Simulation summary

Within HSE06, CsBa7Ge3Bi (Pm, no. 6) is found to have a calculated electronic band gap of 0.45 eV.